crystal	case	method	share of κ_lat due to interband phonon tunnelling at 300 K (r2SCAN, Boltzmann equation, mass substitution on one element) [%]	four-phonon contribution to the total scattering rate of heat-carrying phonons at 300 K with one element's mass modified (BTE, r2SCAN) [%]	phonon mean free path at 50% cumulative lattice thermal conductivity at 300 K (BTE, r2SCAN, one element's mass changed) [nm]	a-axis lattice thermal conductivity κ_lat at 300 K with mass substitution on one element (r2SCAN, phonon BTE) [W/mK]	b-axis lattice thermal conductivity at 300 K (BTE, r2SCAN) with the atomic mass of one element changed [W/mK]	r²SCAN Boltzmann transport lattice thermal conductivity κ_lat along c at 300 K with an artificial mass for one element [W/mK]
zinc-blende magnesium telluride	temperature: 300, mass of: Mg, mass: 40.0	Boltzmann equation in r2SCAN, with Mg's mass set to 40	0.71	21.0	105.9	14.38	14.38	14.38